Computed values

We ran ωB97X-D3(BJ) on the product complex of the gas-phase ligand exchange Cu(dmap)2 + AlCl3 → Cu(dmap)Cl + Al(dmap)Cl2 (doublet; dmap: 1-dimethylamino-2-propoxide) and found that its Cu–O separation for the bond that undergoes scission in the reaction is 1.94 angstrom, its MBO(Cu–O) for the bond broken during the reaction is 0.41, its Al–Cl separation for the bond that undergoes scission in the reaction is 4.74 angstrom, its MBO(Al–Cl) for the bond broken during the reaction is 0.00, its Cu-Cl internuclear distance for the bond formed in going from reactants to products is 2.19 angstrom and its copper-chlorine bond order from Mayer analysis for the bond that the reaction forms is 0.90.

When the gas-phase protolysis Cu(P(CH3)3)(acac) + CH3OH → Cu(P(CH3)3)(CH3O) + Hacac (Hacac: acetylacetone (enol), acac: acetylacetonate) is calculated with ωB97X-D3(BJ), the bond length r(Cu–O) (reactant 1, reacting bond) is 1.99 angstrom, the Mayer bond order of the first reactant's reacting copper–oxygen bond is 0.83, the q_Hirshfeld(Cu) in the first reactant is 0.29 e, the second reactant's reacting H–O bond length is 0.96 angstrom and the H–O Mayer bond order in the second reactant (reacting bond) is 0.98.